First-principles data

1. ordered AlP0.2As0.8 (R3m, no. 160), neutral P vacancy (V(P)), 40-atom cell: DFT (PBEsol) (remark: doubtful: the moment doesn't fit the electron count, so bands are partly filled on this k-mesh) net spin magnetic moment per cell 0.778 μB, maximum site-projected spin moment 0.049 μB
2. wurtzite InP (P63mc), Ge substituting for In, 1 in 18: r2SCAN+rVV10 (remark: doubtful) net spin magnetic moment per cell 0.250 μB, maximum site-projected spin moment 0.028 μB
3. moganite (SiO2) (C2/c), N substituting for O (site 2 of 3), 4.17% N: DFT (PBEsol) net spin magnetic moment per cell 1 μB, maximum site-projected spin moment 0.539 μB
4. rock-salt PbS, Al-for-Pb substitution (Al(Pb)), 1 in 16: DFT (PBEsol) (remark: doubtful: the moment doesn't fit the electron count, so bands are partly filled on this k-mesh) net spin magnetic moment per cell 0.624 μB, maximum site-projected spin moment 0.131 μB
5. GaAlN2 (C222), neutral N interstitial, under -1.5% of biaxial strain in the (110) plane ({100} on the underlying cubic axes), 32-atom cell: DFT (PBE) net spin magnetic moment per cell 1 μB, maximum site-projected spin moment 0.158 μB
6. thortveitite (Sc2Si2O7), Sb-for-Si substitution (Sb(Si)), 1 in 6: DFT (PBE) net spin magnetic moment per cell 1 μB, maximum site-projected spin moment 0.202 μB
7. Hf2IrAgSn2 (R3m, no. 160), Nb-for-Hf substitution (Nb(Hf)) (4-fold site), 1 in 8: DFT-LDA (remark: doubtful) net spin magnetic moment per cell 0.317 μB, maximum site-projected spin moment 0.150 μB
8. KO4I (I41/a, no. 88), neutral K vacancy (V(K)), 24-atom cell: DFT (PBE) net spin magnetic moment per cell 1 μB, maximum site-projected spin moment 0.096 μB
9. rutile SnO2 (P42/mnm), N substituting for O, 1 in 16: DFT-LDA net spin magnetic moment per cell 1 μB, maximum site-projected spin moment 0.940 μB
10. ordered Ge1.5Si1.5N4 (R-3m, no. 166), neutral Ge vacancy (V(Ge)) (6-fold site), 28-atom cell: DFT (PBE) net spin magnetic moment per cell 4 μB, maximum site-projected spin moment 0.212 μB
11. GeSiN2O (Cm), Al substituting for Si, 25% Al: DFT (PBE) net spin magnetic moment per cell 0.990 μB, maximum site-projected spin moment 0.270 μB
12. KNaTa2O6 (P4/mmm, no. 123), N-for-O substitution (N(O)) (4-fold site), 1 in 24: DFT (PBEsol) net spin magnetic moment per cell 1 μB, maximum site-projected spin moment 0.521 μB
13. xenotime YPO4 (I41/amd), Ge substituting for P, 1 in 6: DFT (PBEsol) (remark: doubtful: the moment doesn't fit the electron count, so bands are partly filled on this k-mesh) net spin magnetic moment per cell 0.778 μB, maximum site-projected spin moment 0.053 μB
14. 2H-MoTe2 (P63/mmc, no. 194), Fe-for-Mo substitution (Fe(Mo)), under -2% of biaxial strain in the (0001) plane, 1 in 8: DFT (PBE) net spin magnetic moment per cell 0.000 μB, maximum site-projected spin moment 0.000 μB
15. Ta2NbN3 (R32), neutral Ta vacancy, 24-atom cell: DFT (PBEsol) (remark: doubtful) net spin magnetic moment per cell 1.01 μB
16. 2H-WS2 (P63/mmc), Fe substituting for W, 1 in 8: r2SCAN+rVV10 net spin magnetic moment per cell 2.062 μB, maximum site-projected spin moment 2.577 μB
17. KS (P-62m, no. 189), Br-for-S substitution (Br(S)) (site 2 of 2), 8.33% Br: r2SCAN meta-GGA (remark: doubtful: the run may have ended in a false, metastable or unconverged electronic or spin state) net spin magnetic moment per cell 0.000 μB, maximum site-projected spin moment 0.002 μB
18. ordered Sc0.5Al0.5N (P3m1, no. 156), O-for-N substitution (O(N)) (next to 3 Al and 1 Sc), 1 in 18: DFT (PBE) (remark: doubtful) net spin magnetic moment per cell 0.481 μB, maximum site-projected spin moment 0.064 μB
19. ordered Mg0.4Zn0.6O (Imm2, no. 44), N-for-O substitution (N(O)) (site 3 of 3), 20% N: DFT (PBE) (remark: doubtful: the moment doesn't fit the electron count, so bands are partly filled on this k-mesh) net spin magnetic moment per cell 0.714 μB, maximum site-projected spin moment 0.404 μB
20. GeSb2Se4, As-for-Se substitution (As(Se)) (next to 3 Sb) in a sheet, under +2.4% of biaxial strain in its plane, 25% As: LDA (VWN) (remark: doubtful) net spin magnetic moment per cell 0.000 μB, maximum site-projected spin moment 0.000 μB
21. BaSnF4 (P4/nmm), neutral F vacancy (next to 4 Ba), 24-atom cell: r2SCAN+D3(BJ) (remark: doubtful) net spin magnetic moment per cell 0.332 μB, maximum site-projected spin moment 0.053 μB
22. calcite-type FeBO3, Zn-for-Fe substitution (Zn(Fe)), 1 in 8: PBEsol+U net spin magnetic moment per cell 3.999 μB, maximum site-projected spin moment 4.268 μB
23. Hg3AsSe3SI (P63mc), neutral I vacancy, 36-atom cell: DFT (PBE) (remark: doubtful) net spin magnetic moment per cell 0.321 μB, maximum site-projected spin moment 0.036 μB
24. GeS, Br substituting for S in a sheet, 1 in 16: DFT (PBEsol) (remark: doubtful) net spin magnetic moment per cell 0.497 μB, maximum site-projected spin moment 0.052 μB
25. Li2MnF6 (P42/mnm), neutral F vacancy (site 2 of 2), 36-atom cell: TPSS (remark: doubtful) net spin magnetic moment per cell 5 μB, maximum site-projected spin moment 3.557 μB
26. ordered GeAs0.5P0.5, Si-for-As substitution (Si(As)) (site 3 of 3) in a sheet, 16.7% Si: DFT-LDA net spin magnetic moment per cell 1 μB, maximum site-projected spin moment 0.174 μB
27. WO3 (Pm-3m), neutral Cu interstitial, 32-atom cell: DFT (PBE) (remark: doubtful) net spin magnetic moment per cell 0.003 μB, maximum site-projected spin moment 0.001 μB
28. cubic CsMnF3, Cu-for-Mn substitution (Cu(Mn)), 1 in 6: AM05 net spin magnetic moment per cell 4 μB, maximum site-projected spin moment 4.559 μB
29. ordered Si0.5Ge0.5 (P3m1, no. 156), neutral Ge vacancy (V(Ge)), 36-atom cell: r2SCAN meta-GGA (remark: doubtful) net spin magnetic moment per cell 0.500 μB, maximum site-projected spin moment 0.119 μB
30. GeSb2SeTe3, Cl-for-Te substitution (Cl(Te)) (next to 3 Sb) in a sheet, 1 in 12: DFT (PBEsol) (remark: doubtful) net spin magnetic moment per cell 0.306 μB, maximum site-projected spin moment 0.013 μB
31. ZrSn3S4Se4 (P3m1, no. 156), Bi-for-S substitution (Bi(S)) (site 1 of 4), 1 in 12: DFT-LDA (remark: doubtful) net spin magnetic moment per cell 0.000 μB, maximum site-projected spin moment 0.000 μB
32. La2GaAlO6 (I4/m, no. 87), Zr-for-La substitution (Zr(La)), 1 in 8: DFT (PBEsol) net spin magnetic moment per cell 0.925 μB, maximum site-projected spin moment 0.501 μB